DFT results

| crystal | symmetry | case | theory | remark | result |
|---|---|---|---|---|---|
| wurtzite gallium mononitride | - | Mo atom occupying a Ga lattice site, charge +2, spin 1/2, about Cs symmetry, nucleus: Ga with 4 N at 1.91 to 2.02 Å, 3.25 Å from the atom with the most spin, mean of 2 alike | r²SCAN on HSE06 geometries | the isotropic part lacks core polarization; in a test radical the isotropic part was over 25% off the all-electron value | isotropic hyperfine parameter a(⁶⁹Ga) 75.5 MHz; Ga-69 dipolar hyperfine constant A_dip (A∥ = A_iso + 2A_dip) 4.91 MHz |
| tetragonal (P4mm) BaTiO₃(001) sandwiched between short-circuited V(001) electrodes | - | 17 cation planes thick, ending in BaO, bcc V strained to fit the film, started as one domain, polarity named as it started, planes counted from the interface that the polarization points away from | r²SCAN+rVV10 | not checked against measurements; the electrode is strained by up to 5.9%; the film split into two opposed domains, so its polarization and field are only means | mean QTAIM charge of the cations in cation plane 1 1.42 e; mean QTAIM charge of the cations in cation plane 2 2.21 e; mean QTAIM charge of the cations in cation plane 3 1.56 e; mean QTAIM charge of the cations in cation plane 4 2.26 e; mean QTAIM charge of the cations in cation plane 5 1.56 e; mean QTAIM charge of the cations in cation plane 6 2.27 e |
| a-In-Zn-O (cation ratio In:Zn = 1:5) | - | Zn atom (bonded to 5 O; to 4 O without the defect; 2.57 Å from the defect) at an O vacancy holding two H (charge +2; as one H on metal and a hydroxyl; the missing O was bonded to 2 In and 2 Zn; nearest metals Zn at 1.9 Å, Zn at 1.9 Å, In at 2.6 Å, In at 2.9 Å and Zn at 3.3 Å) | r2SCAN | not checked against measurements; a learned potential made the glass; without the cell's charged background, about 0.2 eV higher per unit of positive charge; with the core hole its sign may differ | ΔE_B(Zn 1s, initial state) with respect to the pristine-film Zn average -0.16 eV; initial-state Zn 1s core-level binding energy shift relative to the same atom in the defect-free structure 0.07 eV |
| (100) facet of LiF | - | ligand transfer F* + SiBr(CH3)3 → Br* + SiF(CH3)3, which hands Br to a top Li atom (originally bonded to 5 F), 1.18 nm² cell | ωB97M-V//r²SCAN+rVV10 | not checked against measurements; the product has a lower form | reaction energy at infinite separation of both reactants and products 1.36 eV; desorption energy of the volatile product 1.11 eV |
| Si occupying Ir sites at the coincidence-lattice interface of IrAl(110) against Ta-terminated TaN(0001) (WC structure) | - | substituting for Ir 0.8 Å from the interface plane, one solute atom per 1.14 nm², matched at 9:16 surface cells, rotated by 5.9°, TaN strained by -0.4% and -4.2% | r2SCAN | not checked against measurements; an idealized interface, with no sites tried inside the TaN | ΔE_seg from a substitutional site in bulk IrAl (negative = attractive) -1.51 eV |
| 3-layer WSe₂ with AbA CaC AbA stacking | - | sites lettered from the bottom, anions in capitals | rev-vdW-DF2 | not checked against measurements; sensitive to the choice of valence shells | binding energy per interface between layers 22.38 meV/Å^2 |
| a-Ga-Zn-O (cation ratio Ga:Zn = 5:1) | - | O atom (bonded to 2 Ga and 1 Zn; 3.24 Å from the defect) at an O vacancy with one H 2.8 Å away (charge -1; as H on metal; the missing O was bonded to 3 Ga; the metals nearest to the vacant site are Ga at 1.5 Å, Ga at 1.6 Å, Ga at 2.3 Å, Ga at 2.9 Å and Ga at 3.1 Å) | r2SCAN | such values missed their lab check; a learned potential made the glass; metals trap two of the electrons | ¹⁷O quadrupolar coupling constant C_Q 4.59 MHz; asymmetry parameter of the nuclear quadrupole interaction 0.63 |
| NH₂ on alpha-Al₂O₃(0001) bearing 5.1 singly coordinated OH and 5.1 bridging OH per nm² | - | coverage 0.73 per nm², intact | r²SCAN+rVV10 | not checked against measurements; at best metastable, as a reacted form is lower in r2SCAN+rVV10; a bond of the surface opens | adsorbate binding energy E_b (more negative = stronger binding) -1.06 eV |
| bare Co(0001) | - | surface Co atom (bonded to 9 Co, and to Ge of the adsorbate; level with the adsorbate-free surface's top heavy atom; one of 2 alike) beside reacted GeCl4 (split into Ge (on Co) and 4 × Cl (on Co)), coverage 1.19 per nm² | r²SCAN on r²SCAN+rVV10 geometries | other products may be lower | net Bader charge of the cobalt atom in the ground state -0.08 e; Bader atomic charge q(Co) in the core-hole final state, hole charge counted -0.17 e; Co atomic spin moment (ground state) 1.67 μB; local spin moment of Co in the presence of the core hole 0.36 μB |
| bare hexagonal La2O3(0001) | - | S atom (in C2H5S; bonded to C, and to 3 La of the surface) of reacted EtSH (split into C2H5S (on La) and H (on O)), coverage 0.83 per nm² | PBEsol ΔSCF on r²SCAN+rVV10 geometries | its lab check passed, but had no case like this; other products may be lower; a little less sure, as it converged slowly | S 2p3/2 binding energy (referenced to the vacuum level of the adsorbate-free surface, calibrated to one measured line) 165.88 eV |
| pseudomorphic AlAs on GaAs(001) | - | Ga atom (bonded to 4 As at 2.46 Å; 2.1 Å into the GaAs from the interface) in a stack | HSE06 ΔSCF | atoms' shifts narrowly missed their lab check; one small model of the interface | Ga 2p binding energy shift relative to the average inside the GaAs layer 0.05 eV |
| Os₂Al₃ | I4/mmm | freestanding nanowire (growth direction [100], diameter 1.5 nm), 40 atoms per repeat, as Al24Os16, 300 K, current along the wire | RPBE on rescaled r²SCAN geometries | not checked against measurements; functionals differ widely on its moments; its moments gain little, and may vanish with more k-points | ballistic Landauer conductance at μ − E_F = -0.2 eV 15.2 G₀; ballistic Landauer conductance at μ − E_F = -0.1 eV 14.2 G₀; ballistic Landauer conductance at μ − E_F = +0.1 eV 13.6 G₀; ballistic Landauer conductance at μ − E_F = +0.2 eV 13.7 G₀ |
| extra O atom at an interstitial site near the amorphous Al₂O₃/amorphous InGaZn₄O₇ interface | - | 4.3 Å into the amorphous InGaZn4O7 from interface 1, bonded to 1 Ga + 1 In + 2 Zn at charge 0, bonded to 2 Al + 1 In + 1 Zn at charge -2 | r2SCAN | one site in one model; shallow levels aren't counted; includes a wider rearrangement of the stack; the defect moves or rebonds away from this site; its depth differs with its charge | stable charge state at the VBM of amorphous InGaZn₄O₇ 0.00 e; stable defect charge for the Fermi level at the bottom of the conduction band of amorphous InGaZn₄O₇ -2 e |
| substitutional B on the C site with added H near the SiO₂/4H-SiC{0001} interface | - | 3.8 Å into the 4H-SiC from interface 1, the Si face, (0001), of 4H-SiC against SiO2 | TASK | one site in one model; a metastable level in HSE06; the passivant doesn't stay bonded at the defect; the same calculation in HSE06 missed its lab check | -1/-2 CTL referenced to the 4H-SiC VBM 1.88 eV |
| Ge dangling bond back-bonded to three Ge atoms near the GeO₂/Ge(111) interface | - | 1.0 Å into the Ge from interface 1, total charge 0, reaction: Ge• + H2 → Ge-H + H | r²SCAN + transition-state theory with a kT/h prefactor | one path at one site in one model; the released atom ends up bonded, not free; may include a change elsewhere in the stack; the reactants have a lower arrangement; not checked against measurements | base-10 logarithm of the zero-point-corrected forward rate in s⁻¹ at 125 °C 2.1; base-10 logarithm of the zero-point-corrected forward rate in s⁻¹ at 400 °C 6.8 |
| α-quartz germanium(IV) oxide | P3₁21 | N atom occupying an O lattice site complexed with an Y atom occupying a Ge lattice site, charge +1, spin 1/2, about C1 symmetry, nucleus: Ge with 3 O at 1.73 to 1.79 Å and 1 N at 1.89 Å, part of the defect, 1.89 Å from the atom with the most spin | HSE06 | a lower, rearranged state exists | ⁷³Ge quadrupolar coupling constant 27.2 MHz; nuclear quadrupole coupling asymmetry η 0.78; ∫(ρ↑ − ρ↓) dV over the atom's Voronoi cell 0.002 electrons; PAW-sphere s spin population of the atom -0.006 electrons; N_p↑ − N_p↓ in the atom's PAW sphere -0.007 electrons; d contribution to the site's PAW-sphere spin magnetisation 0.005 electrons |
| a-In-Ga-O (cation ratio In:Ga = 1:5) | - | O atom (neighbours Ga at 1.87 Å (which has 4 O), Ga at 1.93 Å (4 O), Ga at 1.95 Å (5 O); 2.26 Å from the defect) at an O vacancy (charge 0; the missing O was bonded to 1 In and 2 Ga; nearest metals Ga at 1.6 Å, Ga at 2.1 Å, In at 2.2 Å, Ga at 3.0 Å and Ga at 3.3 Å) | LAK with a full core hole on r²SCAN geometries | such values missed their lab check; a learned potential made the glass | E_onset(with defect) − E_onset(without defect) for the same atom's O K-edge absorption -0.20 eV; defect-induced shift of the same atom's O K-edge absorption centroid 0.33 eV |
| isolated Mn adatom at the A step of stepped Hf(0001) (square microfacet) | - | - | transition-state theory on PBEsol | the same calculation in r2SCAN+rVV10 missed its lab check on barriers; functionals disagree on its spin; only a scale, as the barrier is under 3 kT | hop frequency per pathway on the terrace at 25 °C 8e+10 s⁻¹; hop frequency per pathway on the terrace at 100 °C 1.5e+11 s⁻¹; hop frequency per pathway on the terrace at 250 °C 2.9e+11 s⁻¹; hop frequency per pathway on the terrace at 400 °C 4.2e+11 s⁻¹ |
| layered hexagonal (held flat) AlN with Y on 33.3% of the cation sites | - | clamped to the wurtzite phase's (0001) plane at -2% biaxial strain, one quasi-random Al32Y16N48 cell | r²SCAN+rVV10 | not checked against measurements | energy relative to the wurtzite film 442.0 meV per formula unit |
| pristine platinum (111) substrate | - | C atom (in C6H18N3Si; bonded to 3 H and N; C-N 1.45 Å) of reacted SiH(NMe2)3 (split into C6H18N3Si (on Pt) and H (on Pt)), coverage 0.94 per nm² | r²SCAN ΔSCF on r²SCAN+rVV10 geometries | not checked against measurements; other products may be lower | initial-state part of the C 1s shift (relative to C bonded to 3 H and N in gaseous SiH(NMe2)3, after adding the adsorbate-free surface's work function) 1.73 eV |
| the aqueous cleavage of the Si-N bond of Si(OSiH3)(NH2)2-NHSiH3 (a cluster model of silicon oxynitride) by HF with H3PO4 | - | 3 further explicit waters, etchant at 1 mol/L, its parts already together, associative path | ωB97M-V/SMD//B3LYP-D4 | this method missed its lab check | ΔG(separated reactants → adduct Int4) at 25 °C -107.1 kJ mol⁻¹; Gibbs free energy at 25 °C of the fifth transition structure (breaking Si–N bond) referenced to the infinitely separated reactants -76.2 kJ mol⁻¹; Gibbs free energy of the product complex relative to the separated reactants at 25 °C -87.8 kJ mol⁻¹ |
| monoclinic hafnium(IV) oxide | P2₁/c | Nb atom occupying a Hf lattice site complexed with a Sn atom occupying a Hf lattice site, charge -2, spin 1/2, about C1 symmetry | DD-PBE0 on HSE06 geometries | - | spin population summed over all Hf atoms 0.04 electrons; spin population summed over all Nb atoms 0.76 electrons; spin population summed over all O atoms 0.20 electrons; spin population summed over all Sn atoms 0.00 electrons |
| B_Si at a Si dangling-bond site backed by three Si atoms near the Si(001)/Al₂O₃ interface | - | 0.9 Å into the Si from interface 1, the upper (001) face of Si against Al2O3 | r2SCAN | one site in one model; shallow levels aren't counted | energetically favored charge state with E_F at the VBM of silicon 0.00 e; stable charge state with the Fermi level at the conduction band minimum of Si -1 e |
| TiN(111), with a full layer of NH in the places of the next N | - | C atom (in C2H5Zn; bonded to 2 H, C and Zn) of the adsorbed product of the step N-H* + ZnEt2 → N-ZnEt* + C2H6, coverage 1.08 per nm² | r²SCAN ΔSCF on r²SCAN+rVV10 geometries | not checked against measurements; an idealized termination; the product may have lower forms | initial-state part of the C 1s shift (relative to C bonded to 2 H, C and Zn in gaseous ZnEt2, after adding the adsorbate-free surface's work function) -0.87 eV |